First-principles data

Within LDA, L21 InHfAu$_{2}$ is found to have a crystallographic density D$_{x}$ of 15.64 g cm⁻³, a decomposition energy ΔE$_{d}$ (compound minus competing phases) of 54 meV per atom and a D(E$_{F}$) of 0.28 per eV per atom. Within HSE, Y15Ag16GaSe32 (P1) is found to have a crystallographic density D$_{x}$ of 5.91 g cm⁻³ and a decomposition energy ΔE$_{d}$ (compound minus competing phases) of 28 meV per atom.